First-principles data

With r2SCAN, we obtain for Zr4Ti (space group Ibam, orthorhombic) an E_form of 0.08 eV per atom.
With r2SCAN, we obtain for Mg4Zn3 (space group P6/mmm, hexagonal) an imaginary part of the interband dielectric function at 3 eV of 6.2 and an imaginary part of the interband dielectric function at 5 eV of 1.1.
With r2SCAN+rVV10, we obtain for Sn3Te (space group P4/mmm, tetragonal) a Te 5p orbital occupancy per atom of 4.2 and a Te 5p-band center vs. E_F (occupied states) of -3.44 eV.
With r2SCAN, we obtain for La2Zn6In (space group P-3m1, trigonal) an In 5s orbital occupancy per atom of 1.4, an In 5s-band center vs. E_F (occupied states) of -5.84 eV, an In 5p orbital occupancy per atom of 2.9 and an In 5p-band center vs. E_F (occupied states) of -2.40 eV.
Calculations on Sr3TbRhO6 (space group R-3c, rhombohedral) with r2SCAN yield a principal EFG component V_zz at the Sr site of 4.47 ×10²¹ V/m², a η_Q(Sr) of 0.59, a magnitude of C_Q(Sr) of 33.0 MHz, a highest zero-field quadrupole resonance frequency of the Sr nuclei of 5.34 MHz, a principal EFG component V_zz at the Rh site of 3.15 ×10²¹ V/m² and a η_Q(Rh) of 0.00.
With r2SCAN, we obtain for YNiZn11 (space group C2/m, monoclinic) a minimum Ni–Zn interatomic distance of 2.49 Å, a closest Zn–Zn contact distance of 2.50 Å and a minimum Y–Zn interatomic distance of 3.08 Å.
Calculations on CaAg2SiS4 (space group I222, orthorhombic) with r2SCAN yield an E_form of -0.95 eV per atom.
With r2SCAN, we obtain for Cs3RuF7 (space group P4/mbm) a splitting between the top valence band and the next same-spin band of 0.00 eV and an energy separation between the spin-up and spin-down valence-band maxima of 0.71 eV.
With r2SCAN, we obtain for Ba5AgIn4 (space group P4/mmm) (remark: metallic, and in good metals electrons carry most of the heat) a K/μ of 1.76, a longitudinal sound velocity of 2.82 km s⁻¹, a shear sound velocity of 1.60 km s⁻¹, a mean sound velocity v_m of 1.78 km s⁻¹, a T_D of 158 K and a minimum lattice thermal conductivity of 0.30 W/(m·K).
Calculations on ZrGa2Al3 (space group C2/c, monoclinic) with r2SCAN yield an average interband dielectric loss factor ε″ over the 800–2500 nm band of 56.
With r2SCAN, we obtain for Sr2Ca2Cu3GaO9 (space group Ima2, orthorhombic) a minimum Ga–O interatomic distance of 1.84 Å, a minimum Cu–O interatomic distance of 1.90 Å, a minimum Ca–O interatomic distance of 2.39 Å and a minimum Sr–O interatomic distance of 2.45 Å.
Calculations on Sr3PbTe4 (space group Pmmm) with r2SCAN+rVV10 shifted to the HSE06 gap yield a long-wavelength refractive index of 2.74, an ε_inf of 7.51, a refractive index n (λ = 589 nm) of 3.37, an optical anisotropy Δn in the long-wavelength limit of 0.219, a birefringence (λ = 589 nm) of 1.068 and a photon energy hν at the 1 per micron onset of direct absorption of 2.18 eV.
With r2SCAN, we obtain for BaRuIrB2 (space group I-4m2, tetragonal) a principal EFG component V_zz at the Ba site of -24.8 ×10²¹ V/m², a η_Q(Ba) of 0.00, a magnitude of C_Q(Ba) of 141 MHz, a highest zero-field quadrupole resonance frequency of the Ba nuclei of 70.7 MHz, a principal EFG component V_zz at the Ru site of 14.2 ×10²¹ V/m² and a η_Q(Ru) of 0.00.
With r2SCAN+U, we obtain for LiBaPuBr6 (space group P-31c, trigonal) a minimum Li–Br interatomic distance of 2.78 Å, a minimum Pu–Br interatomic distance of 2.89 Å and a minimum Ba–Br interatomic distance of 3.24 Å.
Calculations on YMg2Cu9 (space group P63/mmc) with r2SCAN yield a R(450 nm) of 61 %, a R(550 nm) of 65 %, a R(633 nm) of 76 % and a R(650 nm) of 78 %.
With r2SCAN, we obtain for CaCr4S8 (space group R-3m) an average volume of calcium atoms by Bader partitioning of 13.9 Å³, an average volume of chromium atoms by Bader partitioning of 9.3 Å³ and an average volume of sulfur atoms by Bader partitioning of 27.0 Å³.
With r2SCAN, we obtain for LaRh6Sb4 (space group P-6m2, hexagonal) a La 5d orbital occupancy per atom of 2.2, a La 5d-band center vs. E_F (occupied states) of -3.05 eV, a La 4f orbital occupancy per atom of 0.2, a La 4f-band center vs. E_F (occupied states) of -2.10 eV, a Rh 4d orbital occupancy per atom of 8.5 and a Rh 4d-band center vs. E_F (occupied states) of -2.65 eV.
With r2SCAN, we obtain for B8O (space group P21/m, monoclinic) a formation energy relative to the convex hull of 20 meV per atom, an energy of cohesion of 6.38 eV per atom and a theoretical density of 2.57 g/cm^3.
Calculations on Mg3CoAl3Ge2 (space group P-62m, hexagonal) with r2SCAN yield an absorption cross section per particle volume (C_abs/V) for a small sphere immersed in water, 400 to 700 nm of 7.6 μm²/μm³ and an absorption cross section per particle volume (C_abs/V) for a small sphere immersed in water, 700 to 1350 nm of 2.9 μm²/μm³.
With r2SCAN, we obtain for BaIrZnAl2 (space group P4/mmm) a spin contribution to the total magnetic moment with SOC of 0.49 μB per formula unit.
Calculations on Cs3NpO4(OH)2·3H2O (space group C2/c) with r2SCAN yield an electron DOS mass m_de of 40 m0, a N_c at room temperature of 6.3e+21 cm^-3, an energy offset of the second conduction band from the first of 0.00 eV, a hole effective mass m_h* of 20 m0, a hole DOS effective mass of 16 m0 and an effective DOS N_v (T = 300 K) of 1.6e+21 cm^-3.
With r2SCAN+rVV10 shifted to the HSE06 gap, we obtain for Rb2NbCl5F (space group I4mm, tetragonal) a computed onset–gap separation (E_onset − E_gap) of 1.03 eV, a photon energy hν at the 10 per micron onset of direct absorption of 3.15 eV, a 589 nm absorption coefficient due to k-conserving transitions of 0.00 per μm and an ideal PCE at 0.5 μm absorber thickness (direct transitions only) of 2.3 %.
With r2SCAN, we obtain for MgMo3S4 (space group P-1, triclinic) an E_form of -0.98 eV per atom.
With r2SCAN + spin-orbit coupling, we obtain for C22H18O6 (space group C2) a VB spin splitting of 0.00 meV and a spin splitting Δ_CB of 0.00 meV.